* Co₃Hf₂Ni₃Si₄ (space group P6/mmm, no. 191): r²SCAN calculated band gap 0.0 eV
* BC₂ClSr (space group Ama2, no. 40): HSE calculated band gap 0.6 eV
* MoTi₂Zn (space group Fm3̄m, no. 225): r²SCAN calculated band gap 0.0 eV
* beryllium metaphosphate (BeP₂O₆) (space group Fdd2, no. 43): HSE calculated band gap 7.9 eV